Simulation summary

r2SCAN run on tetragonal Fe3NiAl4 [P4/mmm] finished: nearest neighbours (Ni–Al) = 2.47 Å, nearest neighbours (Fe–Al) = 2.62 Å
r2SCAN run on Nb4WMo [Cmmm] finished: nearest neighbours (Nb–Mo) = 2.78 Å, nearest neighbours (Nb–W) = 2.78 Å
r2SCAN run on rhombohedral Mn4GeSe8 [R-3m] finished: nearest neighbours (Mn–Se) = 2.52 Å, nearest neighbours (Ge–Se) = 2.68 Å
r2SCAN run on hexagonal Hf4InSnN2 [P-6m2] finished: nearest neighbours (Hf–N) = 2.24 Å, nearest neighbours (Hf–Sn) = 3.02 Å, nearest neighbours (Hf–In) = 3.08 Å